First-principles data

crystal & system & functional & remark & result \\
\hline
Ru-site Ta in amorphous Ru$_{80}$P$_{20}$ & average over sites & RPBE on r²SCAN geometries & not checked against measurements; a learned potential made the glass; sites were chosen for an easy hop of the host's atom & binding energy to a neighbouring Ru vacancy (positive if they attract) 0.15 eV; barrier to hop into a neighbouring Ru vacancy 0.52 eV \\
Ru-site Sb in amorphous Ru$_{50}$Zr$_{50}$ & average over sites & DFT-r2SCAN & not checked against measurements; a learned potential made the glass; some hops differ from the host atom's; sites were chosen for an easy hop of the host's atom & binding energy to a neighbouring Ru vacancy (positive if they attract) 0.16 eV \\
Ru-site Pt in amorphous Ru$_{70}$Ta$_{30}$ & average over sites & DFT-r2SCAN & not checked against measurements; a learned potential made the glass; sites were chosen for an easy hop of the host's atom & binding energy to a neighbouring Ru vacancy (positive if they attract) 0.17 eV; barrier to hop into a neighbouring Ru vacancy 0.30 eV \\
B on Ru's site in amorphous Ru50Zr50 & mean over sites & RPBE on r²SCAN geometries & not checked against measurements; a learned potential made the glass; only 1 site gave a value; sites were chosen for an easy hop of the host's atom & binding energy to a neighbouring Ru vacancy (positive if they attract) -0.38 eV \\
Ru-site Pd in amorphous Ru$_{37}$Ta$_{37}$N$_{26}$ & average over sites & DFT-r2SCAN & not checked against measurements; a learned potential made the glass; only 2 sites gave a value; sites were chosen for an easy hop of the host's atom & binding energy to a neighbouring Ru vacancy (positive if they attract) 0.07 eV \\
Ru-site Sb in amorphous Ru$_{50}$Ta$_{50}$ & average over sites & RPBE on r²SCAN geometries & not checked against measurements; a learned potential made the glass; only 1 site gave a value; sites were chosen for an easy hop of the host's atom & binding energy to a neighbouring Ru vacancy (positive if they attract) 0.45 eV; barrier to hop into a neighbouring Ru vacancy 0.78 eV \\
Ru-site Zr in amorphous Ru$_{72}$B$_{28}$ & average over sites & RPBE on r²SCAN geometries & not checked against measurements; a learned potential made the glass; some hops don't start from their lowest state; only 1 site gave a value; sites were chosen for an easy hop of the host's atom & binding energy to a neighbouring Ru vacancy (positive if they attract) 0.04 eV; barrier to hop into a neighbouring Ru vacancy 0.08 eV \\